Calculated properties

Compound; Space group; Method; Result
orthorhombic CdSi; Cmcm; r²SCAN+SOC; electronic density of states near the Fermi level (within about 0.4 eV) 0.308 states/eV per atom
Nb3Au; Pm-3n; PBEsol; "electronic density of states near the Fermi level (within about 0.4 eV) 1.151 states/eV per atom; GH 70.05 GPa; Young's modulus (Voigt–Reuss–Hill average) 188.4 GPa; second-order elastic constant C11 373.0 GPa; second-order elastic constant C12 116.8 GPa; second-order elastic constant C44 45.64 GPa"